With r²SCAN, we obtain for the (110) surface of AuAsTe (space group Pnma) (8.5 Å film) a workfunction of 5.07 eV.